First-principles data

[r²SCAN] Co4Ga3Ge (space group No. 229): bulk modulus = 187 GPa
[r²SCAN] Mg2Ti7O15 (space group P21/m): formation energy = -3.27 eV per atom
[r²SCAN] PdIn12V3O28 (space group No. 1): net magnetic moment = 0.00 μB per atom
[r2SCAN, against HSE06's band edges] Si(CN2)2 (space group No. 224), point defect O_{i}: defect's acceptor level, above the valence-band top = 2.73 eV, defect's deepest level, from the nearer band edge = 2.73 eV
[r2SCAN, from the Fermi surface] Cu5S4 (space group No. 121): mean plasma frequency = 3.95 eV
[an optimally tuned hybrid (PBE-based, with a spin-orbit correction)] CsTaI6 (space group C2/c): calculated excess of the least direct gap over the band gap, by the optimally tuned hybrid = 0.00 eV
[r²SCAN] Pt2Sc2O7 (space group No. 227): shear modulus = 116 GPa, Young's modulus = 297 GPa
[r²SCAN] Mo (space group No. 229), (1 1 0) surface: adsorption energy of O by r2SCAN = -1.87 eV, adsorption energy of C by r2SCAN = 1.18 eV, adsorption energy of C less that of O by r2SCAN = 3.05 eV